Simulation summary

## acetic acid adsorbed on AlN(10-10), with one OH on each top Al and one H on each top N, undissociated, 1.08 molecules/nm²
r2SCAN+rVV10 results
remark: the surface is metastable, as it has a lower form
net charge of the adsorbed species by Bader partitioning: -0.04 e
shift in the local vacuum level above the surface upon adsorption: -0.14 eV

## SiHCl₂* on Si-terminated tetragonal MoSi₂(112) with Br* preadsorbed at 6.5 nm⁻², lateral cell area: 1.24 nm²
rev-vdW-DF2 results
remark: the surface itself rearranges; the layer rearranges into a higher form than its reference, and a lower one may exist; the layer has a lower arrangement that the search missed
net charge of the adsorbed species by Bader analysis: -0.47 e
adsorption-induced work function shift Δφ: -0.25 eV
top harmonic vibrational frequency of the adsorbed species: 1450 cm⁻¹

## HCOO(ad) on a Ru(10-15) slab preloaded with 1.8 C5H4Et groups per nm², lateral cell area: 1.69 nm²
rev-vdW-DF2 results
net charge of the adsorbed species by Bader analysis: -0.65 e
adsorption-induced work function shift Δφ: -0.08 eV
top harmonic vibrational frequency of the adsorbed species: 2927 cm⁻¹

## HBr on Ge(111) terminated by one Cl atom per surface Ge atom, undissociated, 0.80 molecules/nm²
r2SCAN+rVV10 results
net charge of the adsorbed species by Bader partitioning: 0.00 e
shift in the local vacuum level above the surface upon adsorption: 0.25 eV

## SiCl₄ adsorbed on Si-terminated PtSi(011) (axes b < a < c) carrying 5.1 preadsorbed F per nm², lateral cell area: 1.58 nm²
rev-vdW-DF2 results
net charge of the adsorbed species by Bader analysis: 0.02 e
adsorption-induced work function shift Δφ: -0.15 eV
top harmonic vibrational frequency of the adsorbed species: 596 cm⁻¹

## Al(CH3)2Cl adsorbed on Al-terminated θ-CuAl2(001) precovered with 2.2 Me-amd per nm², 1.83 nm² cell, Me-amd: N,N'-dimethylacetamidinate
rev-vdW-DF2 results
remark: the layer rearranges into a lower form than its reference
net charge of the adsorbed species by Bader analysis: -0.54 e
adsorption-induced work function shift Δφ: 0.31 eV
top harmonic vibrational frequency of the adsorbed species: 3021 cm⁻¹

## SiHI₂ adsorbed on Si-terminated IrSi(011) (axes b < a < c) precovered with 7.6 Si per nm², lateral cell area: 1.57 nm²
rev-vdW-DF2 results
net charge of the adsorbed species by Bader analysis: -0.53 e
adsorption-induced work function shift Δφ: -0.14 eV
top harmonic vibrational frequency of the adsorbed species: 2133 cm⁻¹

## CH2OH adsorbed on Mo(110) precovered with 10.7 O per nm², 1.12 nm² cell
rev-vdW-DF2 results
remark: the layer has a lower arrangement that the search missed
net charge of the adsorbed species by Bader analysis: -0.35 e
adsorption-induced work function shift Δφ: -0.54 eV
top harmonic vibrational frequency of the adsorbed species: 3499 cm⁻¹

## SiH₃SiH₂ on the Si-terminated (110) surface of Mo₃Si precovered with 8.9 Cl/nm², lateral cell area: 1.35 nm²
rev-vdW-DF2 results
remark: the layer rearranges into a higher form than its reference, and a lower one may exist
net charge of the adsorbed species by Bader analysis: 0.23 e
adsorption-induced work function shift Δφ: -0.29 eV
top harmonic vibrational frequency of the adsorbed species: 2186 cm⁻¹

## atomic H on Al–Ni-terminated NiAl(110) in the presence of 14.9 preadsorbed H per nm², lateral cell area: 0.94 nm²
rev-vdW-DF2 results
remark: the layer rearranges into a higher form than its reference, and a lower one may exist
net charge of the adsorbed species by Bader analysis: -0.41 e
adsorption-induced work function shift Δφ: 0.00 eV
top harmonic vibrational frequency of the adsorbed species: 1138 cm⁻¹

## W(CH₂)(CH₃)₅ on the (110) surface of tungsten
rev-vdW-DF2 results
remark: some starts fell apart, so it may be short-lived
net charge of the adsorbed species by Bader analysis: -1.72 e
adsorption-induced work function shift Δφ for a surface area of 1.14 nm² per adsorbate: -0.60 eV
top harmonic vibrational frequency of the adsorbed species: 3007 cm⁻¹

## SiMe3(NHSiMe3) adsorbed on amorphous HfO2 with 6.7 F per nm², undissociated, 0.84 molecules/nm²
r2SCAN+rVV10 results
remark: one small patch, and a learned potential made the glass; the surface is metastable, as it has a lower form
net charge of the adsorbed species by Bader partitioning: 0.15 e
shift in the local vacuum level above the surface upon adsorption: -0.88 eV

## NH₂ on Cl-precovered Cu(100) c(2×2) (0.5 ML Cl, fourfold hollow sites), undissociated, 0.99 molecules/nm²
r2SCAN+rVV10 results
remark: a bond of the surface opens
net charge of the adsorbed species by Bader partitioning: -0.40 e
ΔWF on adsorption: 0.09 eV
magnitude of the net Hirshfeld spin moment on the adsorbate: 0.00 μB

## Ir(Me-amd)(CO)2 adsorbed on Ir(111) precovered with 23.6 B per nm², 1.61 nm² cell, Me-amd: N,N'-dimethylacetamidinate
rev-vdW-DF2 results
remark: the surface itself rearranges; the layer rearranges into a higher form than its reference, and a lower one may exist; the search may have missed a lower arrangement of the layer
net charge of the adsorbed species by Bader analysis: -1.06 e
adsorption-induced work function shift Δφ: -0.96 eV
top harmonic vibrational frequency of the adsorbed species: 3049 cm⁻¹

## EtOH adsorbed on Si(100)-(2×1), with one Br on each dimer atom, undissociated, 0.85 molecules/nm²
r2SCAN+rVV10 results
net charge of the adsorbed species by Bader partitioning: -0.01 e
shift in the local vacuum level above the surface upon adsorption: -0.02 eV

## SiH₄* on CsCl-structured RuSi(110), Ru/Si-terminated, precovered with 12.3 F nm⁻², lateral cell area: 0.97 nm²
rev-vdW-DF2 results
remark: the surface itself rearranges; the layer rearranges into a lower form than its reference; an adsorbed state may be short-lived; only a state on top of the layer, and a chemisorbed one may have been missed; it may split as it lands; the layer has a lower arrangement that the search missed; may include a further rebuilding of the surface
net charge of the adsorbed species by Bader analysis: 0.05 e
adsorption-induced work function shift Δφ: -0.25 eV
top harmonic vibrational frequency of the adsorbed species: 2206 cm⁻¹

## Rh(CO) on the (100) surface of rhodium
rev-vdW-DF2 results
net charge of the adsorbed species by Bader analysis: -0.26 e
adsorption-induced work function shift Δφ for a surface area of 1.16 nm² per adsorbate: -0.01 eV
top harmonic vibrational frequency of the adsorbed species: 1649 cm⁻¹

## AlH(CH₃)₂ on the Al/Ir-terminated (110) surface of IrAl at an initial PF₃ coverage of 2.9 nm⁻², lateral cell area: 1.02 nm²
rev-vdW-DF2 results
remark: a bond is so stretched that an adsorbate may be little more than its pieces
net charge of the adsorbed species by Bader analysis: 0.49 e
adsorption-induced work function shift Δφ: -0.06 eV
top harmonic vibrational frequency of the adsorbed species: 3027 cm⁻¹

## BF₃ on bare hex-La₂O₃(0001), undissociated, 0.83 molecules/nm²
r2SCAN+rVV10 results
net charge of the adsorbed species by Bader partitioning: -0.07 e
shift in the local vacuum level above the surface upon adsorption: 0.80 eV

## acetic acid adsorbed on β-Si3N4(10-10) with 4.5 NH2 and 4.5 NH per nm², undissociated, 0.76 molecules/nm²
r2SCAN+rVV10 results
net charge of the adsorbed species by Bader partitioning: -0.12 e
shift in the local vacuum level above the surface upon adsorption: 0.11 eV

## RhCl₃/RhAl(110) adsorption system (Al/Rh-terminated, precovered with 15.8 Rh atoms nm⁻²), lateral cell area: 1.01 nm²
rev-vdW-DF2 results
remark: the surface itself rearranges; it may split as it lands
net charge of the adsorbed species by Bader analysis: -0.73 e
adsorption-induced work function shift Δφ: 0.10 eV
top harmonic vibrational frequency of the adsorbed species: 294 cm⁻¹

## Ti[N(CH3)2]4 adsorbed on the clean (111) surface of Al, undissociated, 0.91 molecules/nm²
r2SCAN+rVV10 results
remark: partly dissociated, with a bond stretched by over 18%; some Bader basins are ill defined
net charge of the adsorbed species by Bader partitioning: -0.74 e

## otherwise bare TiC(100) slab with adsorbed InMe3, undissociated, 0.82 molecules/nm²
r2SCAN+rVV10 results
remark: at best metastable, as a reacted form is lower in r2SCAN+rVV10
net charge of the adsorbed species by Bader partitioning: -0.16 e
ΔWF on adsorption: 0.09 eV

## adsorbed SiH₃SiH₂ on the silicon-terminated (111) surface of NiSi₂ already bearing 7.8 CO per square nanometer, lateral cell area: 1.15 nm²
rev-vdW-DF2 results
remark: an adsorbed state may be short-lived; the layer has a lower arrangement that the search missed; the layer is metastable
net charge of the adsorbed species by Bader analysis: 0.16 e
adsorption-induced work function shift Δφ: -0.22 eV
top harmonic vibrational frequency of the adsorbed species: 2183 cm⁻¹

## Co(Me-amd)2 adsorbed on Si-terminated CoSi2(111) precovered with 2.0 Me-amd per nm², 1.49 nm² cell, Me-amd: N,N'-dimethylacetamidinate
rev-vdW-DF2 results
remark: the layer rearranges into a higher form than its reference, and a lower one may exist
net charge of the adsorbed species by Bader analysis: -1.26 e
adsorption-induced work function shift Δφ: -0.51 eV
top harmonic vibrational frequency of the adsorbed species: 3074 cm⁻¹

## Cu(dmap) adsorbed on Al/Cu-terminated η2-CuAl(001) (axes b < c < a), dmap: 1-dimethylamino-2-propoxide
rev-vdW-DF2 results
net charge of the adsorbed species by Bader analysis: -0.81 e
adsorption-induced work function shift Δφ for a surface area of 1.23 nm² per adsorbate: -0.98 eV
top harmonic vibrational frequency of the adsorbed species: 3035 cm⁻¹

## Si2H6 adsorbed on bare bixbyite In2O3(111), coverage 0.56 per nm², intact
r2SCAN+rVV10 results
remark: at best metastable, as a reacted form is lower in r2SCAN+rVV10; some Bader basins are ill defined
net charge of the adsorbed species by Bader partitioning: 0.03 e

## Al(CH3CH(CH2)CH3)3 adsorbed on Al/Sc-terminated Al3Sc(111) precovered with 3.4 N(CH3)2 per nm², lateral cell area: 2.03 nm²
rev-vdW-DF2 results
net charge of the adsorbed species by Bader analysis: -0.01 e
adsorption-induced work function shift Δφ: 0.01 eV
top harmonic vibrational frequency of the adsorbed species: 3011 cm⁻¹

## SiMe3Cl adsorbed on bare Nb(110), coverage 0.81 per nm², intact
r2SCAN+rVV10 results
remark: at best metastable, as a reacted form is lower in r2SCAN+rVV10
net charge of the adsorbed species by Bader partitioning: -0.14 e
ΔWF on adsorption: -1.42 eV

## OH/H:4H-SiC(000-1), with each top-layer C bonded to a single H, undissociated, 1.02 molecules/nm²
r2SCAN+rVV10 results
remark: a bond of the surface opens
net charge of the adsorbed species by Bader partitioning: -0.85 e
shift in the local vacuum level above the surface upon adsorption: 0.29 eV
magnitude of the net Hirshfeld spin moment on the adsorbate: 0.00 μB

## RuCp2/Ag(111) adsorption system with no coadsorbates, undissociated, 0.87 molecules/nm²
r2SCAN+rVV10 results
net charge of the adsorbed species by Bader partitioning: 0.02 e
ΔWF on adsorption: -0.74 eV

## SiH₂Cl₂ on the Si-terminated (10-12) surface of NbSi₂ precovered with 9.1 Cl/nm², lateral cell area: 1.53 nm²
rev-vdW-DF2 results
remark: the surface itself rearranges; the layer rearranges into a lower form than its reference; an adsorbed state may be short-lived; it may split as it lands; the layer has a lower arrangement that the search missed; the search may have missed a lower arrangement of the layer; may include a further rebuilding of the surface
net charge of the adsorbed species by Bader analysis: 0.01 e
adsorption-induced work function shift Δφ: -0.14 eV
top harmonic vibrational frequency of the adsorbed species: 2222 cm⁻¹